DFT results

With LDA, we obtain for an ultrathin sheet of zirconium(IV) sulfide an EA of 5.58 eV.
With LDA, we obtain for a sheet of GeSe an EA of 3.65 eV.
With PBEsol, we obtain for an ultrathin sheet of chromium trichloride an EA of 4.75 eV.
Calculations on an ultrathin sheet of BiSbSe3 with PBE yield an EA of 4.86 eV.
With PW91, we obtain for a sheet of WSeTe (remark: doubtful) an EA of 3.76 eV.
With r2SCAN, we obtain for a sheet of SnPtSe4 (+0.5% biaxial strain in its plane) an EA of 4.75 eV.
With LDA, we obtain for a sheet of CdCl2 an EA of 4.02 eV.
With PBEsol, we obtain for a sheet of BiSbBr6 an EA of 4.20 eV.
Calculations on an ultrathin sheet of Sb2SeTe2 (-1.5% in-plane biaxial strain) with LAK (remark: doubtful) yield an EA of 3.71 eV.
With HSE06, we obtain for an ultrathin sheet of AsSbSeTe2 an EA of 4.21 eV.
Calculations on an ultrathin sheet of zinc dichloride with WC yield an EA of 2.68 eV.
Calculations on a sheet of HfSSe with HSEsol yield an EA of 4.92 eV.
With PBEsol, we obtain for an ultrathin sheet of hafnium diselenide an EA of 5.04 eV.
With r2SCAN, we obtain for an ultrathin sheet of SnGeBi4Te8 (+1.2% in-plane biaxial strain) an EA of 4.41 eV.
Calculations on an ultrathin sheet of magnesium dichloride with HSEsol yield an EA of 1.79 eV.
With HSE06, we obtain for an ultrathin sheet of InB2N3 (+3% in-plane uniaxial strain perpendicular to the shortest lattice vector, other dimensions fixed) an EA of 1.68 eV.
With LDA, we obtain for a sheet of As2Se3 (-1.2% uniaxial strain along a shortest lattice vector) an EA of 4.42 eV.
With HSEsol, we obtain for an ultrathin sheet of Cd2PCl (+2.4% in-plane uniaxial strain perpendicular to the shortest lattice vector, other dimensions fixed) (remark: doubtful) an EA of 4.38 eV.
With PBEsol, we obtain for an ultrathin sheet of GeBi2Te4 (remark: doubtful) an EA of 4.32 eV.
With RPBE, we obtain for an ultrathin sheet of GeSb2SeTe3 (-2.4% in-plane biaxial strain) (remark: doubtful) an EA of 4.12 eV.
With PBE, we obtain for an ultrathin sheet of gallium(II) selenide (cell parameters taken from GaTe) an EA of 4.60 eV.
Calculations on an ultrathin sheet of lead selenite (+1.5% in-plane biaxial strain) with PBE0@PBE yield an EA of 1.62 eV.
With HSE06, we obtain for an ultrathin sheet of antimony sulfide (+2% in-plane biaxial strain) an EA of 4.66 eV.
Calculations on a sheet of GaTe (+6% uniaxial strain in its plane, at right angles to a shortest lattice vector) with r2SCAN yield an EA of 4.00 eV.